Calculated properties

| Compound | Case | Theory | Remark | Result |
|---|---|---|---|---|
| OH-terminated a-MoO₃ (4.1 OH/nm²) as a model for molybdenum native oxide | reaction [C4H9S]* + MoO2Cl2 → Cl* + [C4H9S]MoO2Cl at a full inhibitor layer of butanethiol (bound by BuSH + OH* → C4H9S* + H2O; 4.1 per nm²), in-plane cell area 1.46 nm², pressure of the gas 10 Pa | transition-state theory on rev-vdW-DF2//r2SCAN+rVV10 | not checked against measurements; no saddle was found; one patch of a glass that a learned potential made; the products lie above the transition state; with estimated vibrations | log10 of the reactive sticking coefficient at 400 °C -9.4 |
| nonpolar layered hexagonal GaN in which the layers are held flat, calcium substitutes for 12.5% of the cations and 4.17% of the nitrogen sites are left empty to compensate | stress-free, Ga₄₂Ca₆N₄₆ SQS supercell, one configuration | r2SCAN+rVV10 | not checked against measurements | cell length a 3.381 angstrom; c-axis lattice constant 4.676 angstrom |
| freestanding (112̄0)-oriented α-Al₂O₃ (corundum structure, R3̄c) film 6 cation layers thick | HCl adsorbed on both surfaces at 2 per 36 Å² each, indexed to lattice parameters 4.8, 4.8 and 13.0 Å | r2SCAN+rVV10 | not checked against measurements | cation layer 1–2 spacing (surface layer = 1, avg. of both sides) 2.394 angstrom; cation layer 2–3 spacing (surface layer = 1, avg. of both sides) 2.377 angstrom; cation layer 3–4 spacing (surface layer = 1, avg. of both sides) 2.376 angstrom |
| V_O near the interface of amorphous HfO₂ deposited on monolayer WS₂ | layer: amorphous HfO₂, distance from interface 1: 3.2 Å, bonded atoms: 3 Hf | HSE06+D3(BJ) | one site in one model; a lower structure may be missing; this method missed its lab check | U_eff (q = +1) 0.96 eV |